At the DFT-HSE06 level, a neutral gallium vacancy (site 1 of 2) in ordered In₀.₅Ga₀.₅Sb [C222, No. 21] (supercell size: 36 atoms, reference: pure elements) (remark: doubtful: it includes the strain energy of another functional's geometry) shows a formation energy of 0.60 eV.

At the HSEsol level, LaCoAs₂ [P4/nmm, No. 129] shows a magnetic moment of 0.19 μB/atom.